Calculated properties

We ran DFT (PBE) on neutral O at an interstitial site (O_i) in rock-salt gallium nitride (#225) (32-atom simulation cell, Ga-rich chemical potentials) and found that its energy of formation is 0.82 eV.
We ran DFT (PBEsol) on a neutral vacancy on the O sublattice (V_O) (next to 1 Ge and 2 Si) in GeSiO4 (#65) (24-atom supercell at +2% (001) epitaxial strain ({001} in tetragonal indexing), pure-element chemical potentials) and found that its energy of formation is 4.74 eV.